First-principles data

compound, symmetry, system, functional, remark, result
low quartz (silicon dioxide), -, "defect pair of a Ga-on-Si substitution and a Mg-on-Si substitution (Ga_Si–Mg_Si), charge 0, spin 1/2, about C1 symmetry, nucleus: Si with 4 O at 1.56 to 1.66 Å, 4.26 Å from the atom with the most spin", hybrid DFT (HSE06), -, Voronoi atomic spin population ρ 0.000 electrons
baddeleyite-type hafnium dioxide, -, "defect pair of a Sr-on-Hf substitution and Li at an interstitial site (Sr_Hf–Liᵢ), net magnetization 1 μB (q = 0), 0 μB (q = -1), metastable geometry for q = -1", hybrid DFT (HSE06), "one charge is never the lowest (negative U); from an extrapolated curve; such barriers missed their lab check, and real ones can be far lower", Marcus barrier height for electron trapping at the defect with charge 0 1.78 eV
reaction SiHCl₃* → SiCl₃* + H* on Si-terminated IrSi(011) (axes b < a < c) precovered with 7.6 Cl per nm², -, 1.57 nm² surface supercell, harmonic transition-state theory on optB88-vdW//rev-vdW-DF2, "the same calculation in rev-vdW-DF2 missed its lab check on clean surfaces' barriers; the layer rearranges into a higher form than its reference, and a lower one may exist; may be too fast, as any rise to the separated fragments isn't counted", "log₁₀ of the forward rate constant kf (s⁻¹) at 200 °C -3.7; log₁₀ of the forward rate constant kf (s⁻¹) at 300 °C -1.1; log₁₀ of the forward rate constant kf (s⁻¹) at 400 °C 0.7; base-10 logarithm of the reaction probability per incident gas molecule at 300 °C, if not blocked by the layer -13.5"
wurtzite aluminium nitride, P6₃mc, "defect pair of a Zr-on-Al substitution and the N self-interstitial (Zr_Al–Nᵢ), charge 0, atom: Al with 5 N at 1.90 to 1.93 Å, 1.9 Å from the defect", PBEsol ΔSCF on r2SCAN geometries, "such values missed their lab check, which had only other elements", change in aluminum 2p binding energy from its perfect-crystal value -0.18 eV
Al₃InP₄, P4̄3m, "Br-on-P substitution (Br_P), chemically ordered alloy, elemental reservoirs (Δμi = 0 for all species)", rev-vdW-DF2 with HSE06 band edges, not checked against measurements, formation energy for EF in the middle of the band gap 1.22 eV; lowest-formation-energy charge state at midgap 2 e
"hydroxylated hexagonal La2O3(0001), with 10.0 OH per nm²", -, "O atom (in C5H7O2; bonded to C, and to 2 La of the surface) of reacted acetylacetone (enol) (split into C5H7O2 (on La) and H (on O)), coverage 0.83 per nm²", r2SCAN ΔSCF on r2SCAN+rVV10 geometries, "its lab check passed, but had no case like this; one of several forms of this termination; the surface is metastable, as it has a lower form; the substrate's O line converged slowly; other products may be lower; a little less sure, as it converged slowly", binding energy offset of the oxygen 1s photoemission peak from the substrate's own peak 3.25 eV; final-state component of the O 1s CLS (referenced to the substrate line) 1.04 eV
Bi_5 cluster supported on a WS₂ monolayer, -, "most favorable adsorption geometry found, cluster unreacted with the surface", rev-vdW-DF2, the same calculation in r2SCAN+rVV10 missed its lab check, "Eb = [n E_adatom/slab − E_cluster/slab − (n − 1) E_slab]/n 1.95 eV; binding energy of one atom to the rest of the adsorbed cluster, relative to an isolated adatom (positive if bound) 1.45 eV; cohesive energy per atom of the adsorbed cluster, including its bonding to the surface, vs. free atoms (positive = bound) 2.28 eV; energy to split into supported clusters of 3 and 2 atoms 2.15 eV"
Zr impurity at the Σ9 (114)[11̄0] symmetric tilt grain boundary in face-centered cubic Cu, -, "solute on the Cu site 3.2 Å away from the interface plane, boundary area of 1.08 nm² per solute atom", DFT (r2SCAN), this method missed its lab check, E_seg vs. substitutional solute in bulk Cu (E_seg < 0: segregation favored) 0.00 eV
silicon (111) surface terminated with one OH group per outermost atom, -, "band of the antisymmetric Si-O stretch of O bonded to two Si (one mode per cell) at the reacting site after the step O-H* + SiMe3(NMe2) → O-SiMe3* + HNMe2, 1.2 nm² supercell", DFT (PBEsol), "not checked against measurements; an idealized termination; the product may have lower forms; rough, from few k-points", "IIR per cell (in-plane, x + y) 2.3 km/mol"
F-43m BAs with [Ge_B] = 2.3×10²¹ cm⁻³ (6.25% of B sites), -, "regularly spaced neutral dopants, constrained to the pristine r2SCAN cell, no SO coupling", TASK on r2SCAN geometries, the same calculation in HSE06 missed its lab check, "calculated bandgap shift upon doping, measured between the host-like band edges -0.176 eV"
β-Ga2O3, C2/m, "Ca on Ga's site next to Si on Ga's site, charge +1, spin 1/2, on the Ga site with 4 O at a mean 1.84 Å and the Ga site with 6 O at a mean 2.00 Å, about C1 symmetry, nucleus: O with 2 Ga at 1.91 to 2.06 Å and 1 Ca at 2.32 Å, with the most spin", hybrid DFT (HSE06), -, principal component of A(¹⁷O) with the smallest absolute value 72.7 MHz; ¹⁷O HFC principal value Aii (second largest in magnitude) 75.8 MHz; oxygen-17 hyperfine interaction tensor eigenvalue farthest from zero -306 MHz; core-polarisation term of the isotropic ¹⁷O HFCC 107 MHz
N diffusion toward the bulk at the Al-terminated Al₃Ta(110) surface, -, "N coverage 4.3 nm⁻² (3 per cell), least strongly bound atom, lowest-energy adsorption site → lowest-energy subsurface site (depth ≤ 2.15 Å), others stay on the surface", rev-vdW-DF2 + harmonic transition-state theory, not checked against measurements, log₁₀[k(200 °C)/s⁻¹] 0.6; log₁₀[k(300 °C)/s⁻¹] 2.8; log₁₀[k(400 °C)/s⁻¹] 4.3
arsenic vacancy near the HfO₂/GaAs(110) interface, -, "at 7.1 Å into GaAs off interface 1, the GaAs (110) upper face bordering HfO₂, with bonds to 4 Ga", HISS, one site in one model; a metastable level in HSE06; the defect moves or rebonds away from this site; the same calculation in HSE06 missed its lab check, "Et − Ev (-1/-2), GaAs 1.47 eV; Et − Ev (-2/-3), GaAs 0.75 eV"
reaction Ir(cod)(Cp)* → Ir(cod)* + (Cp)* on Ir(211) precovered with 7.7 O per nm², -, "1.82 nm² cell, cod: 1,5-cyclooctadiene", harmonic transition-state theory on r2SCAN+rVV10//rev-vdW-DF2, "the same calculation in rev-vdW-DF2 missed its lab check on clean surfaces' barriers; DFT didn't follow the whole path; may be too fast, as any rise to the separated fragments isn't counted", log₁₀ of the forward rate constant kf (s⁻¹) at 200 °C 2.7; log₁₀ of the forward rate constant kf (s⁻¹) at 300 °C 4.4; log₁₀ of the forward rate constant kf (s⁻¹) at 400 °C 5.6
wurtzite GaN, P63mc, "B on Ga's site next to Mn on Ga's site, charge 0, spin 2, about C1 symmetry", PBEsol on HSE06 geometries, -, sum of B atomic spin populations 0.02 electrons; sum of Ga atomic spin populations 0.13 electrons; sum of Mn atomic spin populations 3.58 electrons; sum of N atomic spin populations 0.27 electrons
diffusion of the pair of substitutional S and a vacancy on Sc sites along the Σ5 (210)[001] symmetric tilt grain boundary in L12 Al3Sc, -, -, DFT (PBEsol), not checked against measurements; a path might leave an antisite behind; may depend on the cell's width; a lower path may exist, "diffusion barrier along [001] 1.63 eV; minimum migration barrier over directions, relative to the bulk value -1.26 eV; migration barrier in the easiest direction minus the bulk's, plus the segregation energy -2.57 eV"
3-atom manganese cluster supported on monolayer HfS₂ in the 1T phase, -, energetically preferred flat adsorption geometry, r2SCAN+rVV10, its magnetic state differs between methods; the flat form isn't level, "shortest Mn-Mn distance in the cluster 2.62 Å; shortest distance to a surface S atom 2.25 Å; net atomic charge summed over the cluster, Bader method 2.05 e; Hirshfeld net spin population N↑ − N↓ of the cluster 3.3 μB; cluster–support adhesion energy, E_adh (gas-phase cluster fixed in the adsorbed geometry as reference, positive for binding) 4.71 eV"
4H-carborundum, -, "defect pair of an As-on-Si substitution and H at an interstitial site (As_Si–Hᵢ), Si k-site, spin moment 1 μB at q = +1, 0 μB at q = 0, not the ground-state structure at q = 0 but a metastable one", DD-r2SCAN + one-dimensional multiphonon theory with HSE06 coupling, "one charge is never the lowest (negative U); other routes probably dominate; such values missed their lab check badly, and real capture can be far faster", "direct non-radiative multiphonon capture cross-section for electrons at 300 K, defect initially in charge state +1 4.2e-20 cm²"
bimolecular gas-phase exchange GaH(CH₃)₂ + SiH₄ → GaH₂(CH₃) + SiH₃CH₃, -, -, ωB97X-D3(BJ), -, ΔS_rxn at 298 K and 1 bar 8.2 J/(mol K); change in zero-point energy on reaction 1.7 kJ/mol
a bilayer of MoSiGeN4 (N-Ge-N-Mo-N-Si-N from the bottom) on MoSiGeN4 (N-Si-N-Mo-N-Ge-N from the bottom) in AbBcBbA AcCbCcA stacking, -, "sites lettered from the bottom, anions in capitals", DFT (LDA), not checked against measurements, relative energy with respect to AbBcBbA BaAcAaB stacking 63.19 meV per unit cell; van der Waals gap (distance between facing atomic planes) 3.517 Å
Al₇BN₈, Cm, "Fe at an interstitial site (Feᵢ), atomically ordered alloy", hybrid DFT (HSE06), a lower state may be missing; less sure for a partly filled d or f shell; a charge may not be stable; the carriers may be the host's own; the host's gap may be too narrow; this method missed its lab check, (2−/3−) triple acceptor level above the valence band 4.93 eV; (2−/3−) triple acceptor level below the conduction band 0.11 eV
hafnon (hafnium orthosilicate), -, Br-on-O substitution (Br_O), hybrid DFT (HSE06), -, dNN(Br–Si) at q = +1 2.16 Å; displacement of Br from the lattice site in charge state +1 0.41 Å; dNN(Br–Hf) at q = -1 2.44 Å; displacement of Br from the lattice site in charge state -1 0.31 Å
bare non-crystalline Al₂O₃, -, "one impact of a neutral 35 eV Ar atom, normal-incidence trajectory aimed 0.1 Å off the highest atom (O), 0.10 Å from O at the top and 1.49 Å from Al at depth 0.5 Å below the top, slab at 0 K, at the moment the force on the projectile is greatest", r2SCAN+rVV10 on r2SCAN geometries, "not checked against measurements; one trajectory, not a mean; a learned potential made the glass", potential energy V (zero for the slab at rest with the projectile far away) 12.39 eV
the reaction SiH3CH3* → CH3* + SiH3* on Si-terminated tetragonal MoSi2(112) precovered with 16.9 F per nm², -, 1.24 nm² cell, optB88-vdW//rev-vdW-DF2, "not checked against measurements; the surface itself rearranges; the layer rearranges into a higher form than its reference, and a lower one may exist; the layer has a lower arrangement that the search missed; may include a further rebuilding of the surface", "surface reaction energy ΔE, each adsorbate in its own cell 0.91 eV"
clean (100) facet of TiN, -, "ordered monolayer of the carboxylic acid C19H38O2 (R-COOH → RCOO* + ½ H2, R = octadecyl), surface density 4.48 molecules per nm², 2 in each cell", BEEF-vdW on rev-vdW-DF2 geometries, not checked against measurements, "per-molecule reaction energy ΔEr (from the uncoated surface and gaseous reactant, ΔEr < 0 favorable) -3.41 eV; work function of the bare surface 3.14 eV"
ruthenium monosilicide, Pm3̄m, "strained along the (111) plane normal, no lateral cell relaxation", DFT (r2SCAN), past the first instability in r2SCAN, volumetric strain at a tensile strain of 9% 9.0 %; volumetric strain at a tensile strain of 12% 12.0 %; volumetric strain at a tensile strain of 15% 15.0 %; volumetric strain at a tensile strain of 18% 18.0 %; volumetric strain at a tensile strain of 21% 21.0 %; volumetric strain at a tensile strain of 24% 24.0 %
amorphous Ga-Zn-O with Ga:Zn = 1:1, -, "Zn atom (bonded to 4 O; to 5 O without the defect; 3.79 Å from the defect) at an O vacancy (charge +2; the missing O was bonded to 1 Ga and 2 Zn; nearest metals Zn at 1.9 Å, Ga at 2.4 Å, Zn at 2.4 Å, Ga at 2.7 Å and Zn at 2.8 Å)", DFT (r2SCAN), such values missed their lab check; a learned potential made the glass, ⁶⁷Zn quadrupolar coupling constant C_Q 38.0 MHz; electric field gradient asymmetry parameter 0.64
CF₂C(O)O* → CF₂* + CO₂* on Rh(100), -, -, harmonic transition-state theory on optB88-vdW//rev-vdW-DF2, the same calculation in rev-vdW-DF2 missed its lab check on barriers, log₁₀ of the forward rate constant kf (s⁻¹) at 200 °C 4.2; log₁₀ of the forward rate constant kf (s⁻¹) at 300 °C 5.9; log₁₀ of the forward rate constant kf (s⁻¹) at 400 °C 7.0; log10 of the reverse reaction rate per site in s⁻¹ at unit coverages and 300 °C 2.1
single In adatom at a close-packed step on vicinal W(110), -, -, r2SCAN+rVV10, the slab's magnetism may be an artefact, E_step − E_terrace (adatom at the lower step edge) -0.740 eV
wurtzite zinc(II) oxide, P6₃mc, "defect pair of an Ag-on-Zn substitution and a Zn-site vacancy (Ag_Zn–V_Zn), charge 0, spin 1/2, about Cs symmetry, nucleus: Zn with 4 O at 1.96 to 1.98 Å, 4.39 Å from the atom with the most spin, mean of 2 alike", hybrid DFT (HSE06), the isotropic part lacks core polarization, ⁶⁷Zn A-tensor principal value closest to zero -1.09 MHz; ⁶⁷Zn HFC tensor eigenvalue of intermediate magnitude -1.53 MHz; ⁶⁷Zn A-tensor principal value (largest by magnitude) -1.71 MHz
reaction Si₃H₈* → SiH₃SiH₂* + SiH₃* on Si-terminated TaSi₂(101̄2) precovered with 7.9 CH₃ per nm², -, 1.53 nm² surface supercell, optB88-vdW//rev-vdW-DF2, "the same calculation in rev-vdW-DF2 missed its lab check on clean surfaces' barriers; the surface itself rearranges; the layer rearranges into a lower form than its reference; an adsorbed state may be short-lived; it may split as it lands; the layer has a lower arrangement that the search missed; counts from the reactant's rearranged layer; the top may be too high, as its layer is in a higher form than the reactant's; further bonds break past the saddle", transition-state energy relative to the adsorbed reactant 1.31 eV
amorphous In-Zn oxide (In:Zn = 1:1), -, "O atom (bonded to 2 In and 2 Zn; 3.56 Å from the defect) (the lower in coupling of 2 such) at an O vacancy (charge +2; the missing O was bonded to 1 In and 2 Zn; nearest metals Zn at 2.0 Å, Zn at 2.1 Å, In at 2.2 Å, Zn at 3.4 Å and Zn at 3.6 Å)", DFT (r2SCAN), "such values missed their lab check; a learned potential made the glass; the sign means little, as η is near 1", ¹⁷O quadrupolar coupling constant C_Q -1.37 MHz; electric field gradient asymmetry parameter 0.94